| Formula | Space group | Case | lab value | Theory | Result |
|---|---|---|---|---|---|
| Σ11(113) grain boundary in aluminum with co-segregated phosphorus and scandium | - | - | - | VASP (PBEsol) | GB energy -0.109 J/m²; ideal work of separation 1.74 J/m²; grain boundary excess length 1.15 Å |
| InP, doped with 10^17.05 cm⁻³ Zn, grown at 800 °C with anion share 0.7 | - | - | - | VASP (PBEsol) | log10 of the hole concentration in cm⁻³ 17.03; log₁₀(compensating charge density/cm⁻³) 14.62; solid solubility as log10(atoms/cm³) 19.32; supersaturation Δμ -0.611 eV |
| rock-salt ScAs | Fm-3m, no. 225 | (100) face | - | r2SCAN+rVV10 | work function Φ 4.39 eV |
| methoxysilane MeOSiMe(t-Bu)2 at 350 °C | - | - | - | B3LYP-D3(BJ) energies with OrbMol vibrations in transition-state theory and a hole-coating simulation | log10 fractional coverage, slower-reacting surface -4.68 |
| 11 µm, 7×10¹⁵ cm⁻³ doped 3C-SiC drift region | - | - | - | DFT (PBEsol) | energy relative to the phase-separated binaries 0.0 meV per atom |
| LiCa | Pm-3m | - | - | r2SCAN meta-GGA | calculated density 1.21 g/cm^3; formation energy with respect to competing phases 20 meV per atom; cohesive energy Ec 1.83 eV atom⁻¹; density of states at the Fermi energy 0.82 per eV per atom |
| demicheleite-(I) (BiSI) | Pnma | - | - | a fit to the RPA's screening (on r2SCAN's bands) | range-separation parameter of the model dielectric function 1.19 Å⁻¹ |
| ThCr2Si2-type LaCo2Si2 | I4/mmm | - | - | DFT (PBE) | calculated density 6.44 g/cm^3; formation energy with respect to competing phases -55 meV per atom; cohesive energy Ec 5.40 eV atom⁻¹; density of states at the Fermi energy 0.67 per eV per atom |
| KAu5 | P6/mmm, no. 191 | (11-21) face | - | DFT (PBE) | specific surface energy 0.61 J/m² |
| CH3\|Si2\|H at +0.7% strain with 8.5×10¹² electrons per cm² | - | - | - | Our DFT code (LDA, charged gate) | energy-gap Stark shift -2 meV; VG 2.18 V; capacitance-equivalent thickness t_CET 1.65 nm |
| LaRhSi | P213, no. 198 | (210) face | - | RPBE | RPBE molecular adsorption energy of N2 -0.47 eV |
| ThSn2O4 | I4/mmm, no. 139 | - | - | vdW-DF-cx | atomic volume 16.3 Å³ per atom |
| MgSeO3 | R-3, no. 148 | - | - | rev-vdW-DF2 | atomic volume 13.2 Å³ per atom |
| PdPbBi2 | P4/nmm, no. 129 | - | - | r2SCAN meta-GGA | atomic volume 26.9 Å³ per atom |
| Cs2Sn2O3 | I-4m2, no. 119 | - | Cs2Sn2O3 (orthorhombic, Pnma): density 4.84 g/cm³ | r2SCAN+rVV10 | calculated density 5.09 g/cm^3; formation energy with respect to competing phases 103 meV per atom; cohesive energy Ec 3.96 eV atom⁻¹ |
| Au3In2 | P-3m1, no. 164 | (0001) face | - | r2SCAN+rVV10 | work function Φ 4.32 eV |
| LiMo4B4 | P-4m2, no. 115 | - | - | r2SCAN+rVV10 | ΔEf -0.40 eV atom⁻¹ |
| antiperovskite Ca3AuN | - | (211) face | - | r2SCAN+rVV10 | work function Φ 2.57 eV |
| Au2Al | Fm-3m, no. 225 | (100) face | - | r2SCAN+rVV10 | work function Φ 4.44 eV |
| Al in Si(001) (Δμ_Sb = −0.4 eV) | - | - | - | r2SCAN meta-GGA | chemical potential at which the surface clears -1.07 eV; average surface stress f -0.260 N/m; distance from a phase boundary 0.67 eV |
| ZrIr2Si2 | I4/mmm, no. 139 | - | - | DFT (PBEsol) | atomic volume 15.3 Å³ per atom |
| BaAgP | P4/nmm, no. 129 | - | - | HSE06 hybrid DFT | calculated Eg (direct) 0.14 eV |
| TlICl | I4/mmm, no. 139 | - | - | HSE06 hybrid DFT | calculated VBM–CBM gap 2.44 eV |
| Be-ZIF with F at the 2-position and Cl at the 4- and 5-positions of the linker | - | - | - | PBE perturbation theory with r2SCAN-D4 force constants | ε(0) 2.51 |